Calculated properties

| Compound | Symmetry | expt. | Method | Remark | ΔEf [eV/atom] |
|---|---|---|---|---|---|
| InAl4P5 | R3m | - | DFT (PBE) | - | -0.53 |
| CdSnSe2 | P4mm | - | DFT (LDA) | doubtful: it includes the strain energy of another functional's geometry | -0.17 |
| InGa4As4Sb | R3m | - | DFT (PBEsol) | - | -0.22 |
| PdCoNi2 | F-43m | - | DFT (r2SCAN) | doubtful: it includes the strain energy of another functional's geometry | 0.10 |
| HfW2TiO8 | Pmmm | - | DFT (r2SCAN) | - | -2.68 |
| ZrSn3O8 | P2 | - | DFT (PBE) | - | -2.07 |
| InAlO3 | Cm | - | DFT (PBE) | doubtful: it includes the strain energy of another functional's geometry | -2.09 |
| LaLuO3 | P3m1 | - | MS2 | doubtful: it includes the strain energy of another functional's geometry | -3.43 |
| Au5Ag2 | R-3m | - | r²SCAN+rVV10 | doubtful: it includes the strain energy of another functional's geometry | -0.03 |
| Ti2NbN2 | R3m | - | DFT (PBE) | - | -1.35 |
| RuNiAl2 | P4/mmm | - | DFT (r2SCAN) | doubtful: it includes the strain energy of another functional's geometry | -0.75 |
| akimotoite (MgSiO3) | R-3 | formation enthalpy -1509 kJ/mol (akimotoite, 298 K) | MACE-MPA-0 (machine-learned potential) | - | -2.86 |